First-principles data

According to r²SCAN, Sc9Al3N2 (P-3m1) has a NN Sc–N separation of 2.19 Å and a NN Sc–Al separation of 3.12 Å.

According to r²SCAN, Ca$_3$In$_3$RhSn$_2$ (P$\bar{6}$2m) has a NN Rh–In separation of 2.87 Å, a NN In–Sn separation of 2.99 Å and a NN Ca–Rh separation of 3.04 Å.

According to r²SCAN, YCo6Si6 (P6/mmm) has a smallest silicon–silicon separation d$_{min}$ of 2.28 Å, a NN Co–Si separation of 2.34 Å and a NN Y–Si separation of 2.64 Å.

According to r²SCAN, AgPtSr$_4$ (P4/mmm) has a NN Sr–Pt separation of 3.23 Å and a NN Sr–Ag separation of 3.34 Å.

At the r2SCAN+rVV10 level, Br$_7$CsHg$_2$K$_2$ (I4/mmm) shows a NN Hg–Br separation of 2.69 Å, a NN K–Br separation of 3.21 Å and a NN Cs–Br separation of 3.87 Å.

According to r2SCAN+U, Ce$_3$Na$_5$O$_8$ (R$\bar{3}$m) has a NN Ce–O separation of 2.28 Å and a NN Na–O separation of 2.44 Å.

According to r²SCAN, CoSi$_3$Y$_2$ (Fmmm) has a NN Co–Si separation of 2.20 Å and a NN Y–Si separation of 3.03 Å.

According to r2SCAN+U, MnCrO4 (P2/c) has a NN Cr–O separation of 1.87 Å and a NN Mn–O separation of 1.89 Å.

At the r²SCAN level, B$_6$Fe$_2$Y (Immm) shows a smallest boron–boron separation d$_{min}$ of 1.71 Å, a NN Fe–B separation of 2.05 Å and a NN Y–B separation of 2.72 Å.

At the r²SCAN level, Al$_2$Pd$_3$Ti$_4$ (C2/m) shows a NN Ti–Pd separation of 2.64 Å and a NN Pd–Al separation of 2.67 Å.

At the r2SCAN+rVV10 level, Ce$_2$HoRb$_3$S$_6$ (C2/m) shows a NN Ho–S separation of 2.76 Å, a NN Ce–S separation of 2.87 Å and a NN Rb–S separation of 3.30 Å.

At the r²SCAN level, FeGe$_3$La (Cmmm) shows a NN Fe–Ge separation of 2.37 Å and a NN La–Ge separation of 3.21 Å.

According to r²SCAN, GePtV$_2$ (P4/mmm) has a NN Pt–Ge separation of 2.65 Å and a smallest vanadium–vanadium separation d$_{min}$ of 2.65 Å.

According to r²SCAN, Au$_3$PtZr$_2$ (P4mm) has a NN Zr–Au separation of 2.83 Å, a NN Zr–Pt separation of 2.85 Å, a NN Pt–Au separation of 2.87 Å and a smallest gold–gold separation d$_{min}$ of 2.90 Å.

According to r²SCAN, CeO$_4$Pa (R$\bar{3}$m) has a NN Pa–O separation of 2.19 Å and a NN Ce–O separation of 2.45 Å.

According to r²SCAN, CoHfV (Amm2) has a NN V–Co separation of 2.40 Å, a smallest vanadium–vanadium separation d$_{min}$ of 2.40 Å and a NN Hf–Co separation of 2.81 Å.